At the r2SCAN, for one domain at 0 K level, LaYGa$_2$O$_6$ (R3) shows an absolute c-axis piezoelectric strain coefficient d$_{33}$ of 15.7 pC/N.